First-principles data

The etch step CCl4(g) → CCl3 (on 2 Al) + Cl (on 1 Al), where the CCl3 is held only through its Cl, with no bond from its C to the surface (CCl4 breaking its C-Cl bond) on bare (10-10)-oriented AlN substrate (0.93 nm² surface cell) was studied in transition-state theory on r²SCAN+rVV10 (remark: not checked against measurements), where its log10 of the rate constant in s⁻¹ for reaction from the adsorbed state at 25 °C equals 8.6, its log10 of the rate constant in s⁻¹ for reaction from the adsorbed state at 250 °C equals 10.5 and its log10 of the rate constant in s⁻¹ for reaction from the adsorbed state at 600 °C equals 11.5.
The reaction SiCl4 → SiCl3* + Cl* (dissociative adsorption) on bare Ge(100) with asymmetric dimers in a p(2×2) arrangement (1.28 nm² surface cell) was studied in transition-state theory on HSE06-D3(BJ)//r²SCAN+rVV10 (remark: r2SCAN+rVV10 missed its lab check on barriers), where its log10 of the rate constant in s⁻¹ from the adsorbed state at 300 °C equals 8.4 and its log10 of the rate constant in s⁻¹ from the adsorbed state at 400 °C equals 8.9.
Within transition-state theory on rev-vdW-DF2//r²SCAN+rVV10, the reaction Sn-O-H* + ZnEt2 → Sn-O-ZnEt* + C2H6 (next cycle's ligand exchange; following O-H* + SnCl4 → O-SnCl3* + HCl and then O-SnCl3* + H2O → O-SnCl2(OH)* + HCl and then O-SnCl2(OH)* + H2O → O-SnCl(OH)2* + HCl and then O-SnCl(OH)2* + H2O → O-Sn(OH)3* + HCl; the grafted Sn is bonded to one O and one OH of the surface) on α-cristobalite SiO2(101) surface with 4.9 single silanol groups/nm² (1.63 nm² supercell) (remark: r2SCAN+rVV10 missed its lab check on barriers; the starting surface has a lower form) is found to have a log10 of the rate constant (s⁻¹) for reaction from the adsorbed state at 300 °C of 8.3 and a log10 of the rate constant (s⁻¹) for reaction from the adsorbed state at 400 °C of 9.0.
The ligand transfer O* + SOF2 → O-SOF* + F*, which hands F to a top In atom (originally bonded to 5 O) on bare bixbyite In2O3(111) (1.78 nm² cell) was studied in transition-state theory on r²SCAN+rVV10 (remark: not checked against measurements; a higher saddle may lie on the way; a ligand has nearly transferred in the adsorbed state), where its log10 of the rate constant (s⁻¹) from the adsorbed state at 150 °C equals 0.5, its log10 of the rate constant (s⁻¹) from the adsorbed state at 250 °C equals 2.9 and its log10 of the rate constant (s⁻¹) from the adsorbed state at 350 °C equals 4.6.
Within transition-state theory on RPBE//r²SCAN+rVV10, the reaction CH3* + H* → CH4(g) (recombinative desorption) at facing atoms of two dimer rows (Si-CH3 and Ge-H) on otherwise clean Si(001) 2×1 (2.36 nm² supercell) (remark: r2SCAN+rVV10 missed its lab check on barriers; a bare dimer is flat rather than buckled in some state; a spin crossing wasn't calculated) is found to have a log₁₀ k at 400 °C (barrier crossing, k in s⁻¹) of -5.0, a log₁₀ k at 600 °C (barrier crossing, k in s⁻¹) of -0.8, a log₁₀ k at 800 °C (barrier crossing, k in s⁻¹) of 1.9 and a log₁₀ k at 1000 °C (barrier crossing, k in s⁻¹) of 3.7.
Within transition-state theory on RPBE//r²SCAN+rVV10, the reaction C2H5* + H* → C2H6(g) (recombinative desorption) at two bonded surface atoms (Al-C2H5 and As-H) on otherwise unpassivated AlAs(110) surface (1.36 nm² surface cell) (remark: r2SCAN+rVV10 missed its lab check on barriers; a higher saddle may lie on the way) is found to have a log10 k (k in s⁻¹) at 400 °C of 3.9, a log10 k (k in s⁻¹) at 550 °C of 5.5 and a log10 k (k in s⁻¹) at 700 °C of 6.7.
The reaction N-H* + Ta(NtBu)(NMe2)3 → N-Ta(NtBu)(NMe2)2* + HNMe2 (first ligand exchange) on β-Si3N4(0001) surface with 6.0 NH2/nm² and 6.0 NH/nm² (1.50 nm² supercell) was studied in transition-state theory on HSE06-D3(BJ)//r²SCAN+rVV10 (remark: r2SCAN+rVV10 missed its lab check on barriers), where its log10 of the rate constant (s⁻¹) for reaction from the adsorbed state at 100 °C equals 3.7, its log10 of the rate constant (s⁻¹) for reaction from the adsorbed state at 200 °C equals 5.6, its log10 of the rate constant (s⁻¹) for reaction from the adsorbed state at 300 °C equals 6.8 and its log10 of the rate constant (s⁻¹) for reaction from the adsorbed state at 400 °C equals 7.7.
Within transition-state theory on rev-vdW-DF2//r²SCAN+rVV10, the reaction O-La(iPrCp)2* + H2O → O-La(iPrCp)(OH)* + iPrCpH (co-reactant's ligand exchange; following O-H* + La(iPrCp)3 → O-La(iPrCp)2* + iPrCpH; the grafted La is bonded to one O and two OH of the surface) on hydroxylated hexagonal La2O3(0001), with 10.0 OH per nm² (1.20 nm² cell) (remark: r2SCAN+rVV10 missed its lab check on barriers; the barrier may be largely the molecule's release from another site; the products lie above the transition state) is found to have a log10 of the rate constant in s⁻¹ from the adsorbed state at 300 °C of 8.1 and a log10 of the rate constant in s⁻¹ from the adsorbed state at 400 °C of 8.8.
The etch step *YF3 + *O + HF(g) + HF(g) → *YF3-F + *O-H + HF(g) (HF splitting its H-F bond over YF3 and O, with a second HF as the proton's relay) on fluorinated bixbyite Y2O3(111), with 9.3 F per nm² (1.94 nm² cell) was studied in transition-state theory on HSE06-D3(BJ)//r²SCAN+rVV10 (remark: not checked against measurements; the products lie above the transition state; the surface has many forms, and lower ones may exist), where its log10 of the rate constant in s⁻¹ for reaction from the adsorbed state at 25 °C equals -3.8, its log10 of the rate constant in s⁻¹ for reaction from the adsorbed state at 250 °C equals 3.5 and its log10 of the rate constant in s⁻¹ for reaction from the adsorbed state at 600 °C equals 7.4.
Within transition-state theory on RPBE//r²SCAN+rVV10, the reaction NH3(g) → NH2* + H* (dissociative adsorption; NH2 goes to the Ga atom and H to the N atom) at two bonded surface atoms (bare Ga and bare N) on clean GaN(10-10), strained by +1.5% in its plane (1.35 nm² cell) (remark: r2SCAN+rVV10 missed its lab check on barriers) is found to have a log10 of the rate constant in s⁻¹ from the adsorbed state at 700 °C of 9.8, a log10 of the rate constant in s⁻¹ from the adsorbed state at 900 °C of 10.4 and a log10 of the rate constant in s⁻¹ from the adsorbed state at 1100 °C of 10.8.
The reaction O-H* + SiH3Cl → O-SiH3* + HCl (first ligand exchange) on hydroxylated α-Al2O3 (0001) with a bridging OH density of 15.3 nm⁻² (1.37 nm² supercell) was studied in transition-state theory on r²SCAN+rVV10 (remark: this method missed its lab check on barriers), where its log10 of the rate constant (s⁻¹) for reaction from the adsorbed state at 300 °C equals 5.8 and its log10 of the rate constant (s⁻¹) for reaction from the adsorbed state at 400 °C equals 6.7.
The reaction WF6 → WF5* + F* (dissociative adsorption) on bare Cu2O(111) (1.24 nm² supercell) was studied in transition-state theory on HSE06-D3(BJ)//r²SCAN+rVV10 (remark: r2SCAN+rVV10 missed its lab check on barriers; other bonds change too), where its log10 of the rate constant (s⁻¹) for reaction from the adsorbed state at 100 °C equals 8.7, its log10 of the rate constant (s⁻¹) for reaction from the adsorbed state at 200 °C equals 9.6, its log10 of the rate constant (s⁻¹) for reaction from the adsorbed state at 300 °C equals 10.1 and its log10 of the rate constant (s⁻¹) for reaction from the adsorbed state at 400 °C equals 10.5.
The reaction O-H* + TiCp2Me2 → O-Ti(C5H5)2Me* + CH4 (first ligand exchange) on hydroxylated anatase TiO2(001), with 4.7 terminal OH per nm² (1.28 nm² cell) was studied in transition-state theory on HSE06-D3(BJ)//r²SCAN+rVV10 (remark: r2SCAN+rVV10 missed its lab check on barriers), where its log10 of the rate constant in s⁻¹ from the adsorbed state at 100 °C equals 8.3, its log10 of the rate constant in s⁻¹ from the adsorbed state at 200 °C equals 9.1, its log10 of the rate constant in s⁻¹ from the adsorbed state at 300 °C equals 9.7 and its log10 of the rate constant in s⁻¹ from the adsorbed state at 400 °C equals 10.1.
The ligand transfer F* + Hhfac → hfac* + HF, which hands hfac to a top Sn atom (originally bonded to 5 O and 1 F) on fluorinated (110) surface of rutile SnO2 bearing 9.3 F atoms per nm² (1.29 nm² surface cell) was studied in transition-state theory on r²SCAN+rVV10 (remark: this method missed its lab check on barriers; a lower path may exist; sensitive to the slab's thickness; the products lie above the transition state), where its log10 of the rate constant (s⁻¹) from the adsorbed state at 150 °C equals 1.7, its log10 of the rate constant (s⁻¹) from the adsorbed state at 250 °C equals 3.8 and its log10 of the rate constant (s⁻¹) from the adsorbed state at 350 °C equals 5.1.
The etch step *NbF + *F → NbF2(g) (the Nb is an adatom, and takes F from the terrace) on Nb(110) bearing 3.3 terrace F per nm² (1.23 nm² surface cell) was studied in transition-state theory on r²SCAN+rVV10 (remark: not checked against measurements; a higher saddle may lie on the way; the products lie above the transition state), where its log10 k for crossing the barrier at 25 °C (k in s⁻¹) equals 7.1, its log10 k for crossing the barrier at 250 °C (k in s⁻¹) equals 9.6 and its log10 k for crossing the barrier at 600 °C (k in s⁻¹) equals 11.0.
The ligand transfer F* + AlCl(CH3)2 → Cl* + AlF(CH3)2, which hands Cl to the added Zr atom (originally bonded to 6 F; already with 2 Cl in place of as many F) on β-ZrF4(100) with one added ZrF4 unit (1.54 nm² surface cell) was studied in transition-state theory on r²SCAN+rVV10 (remark: this method missed its lab check on barriers; a higher saddle may lie on the way; a lower path may exist; the barrier may be largely the molecule's release from another site; the products lie above the transition state), where its log10 of the rate constant (s⁻¹) from the adsorbed state at 150 °C equals -2.4, its log10 of the rate constant (s⁻¹) from the adsorbed state at 250 °C equals 0.5 and its log10 of the rate constant (s⁻¹) from the adsorbed state at 350 °C equals 2.4.